According to r2SCAN meta-GGA, Ba2O6SbZr (space group R3) has a calculated Eg of 2.5 eV.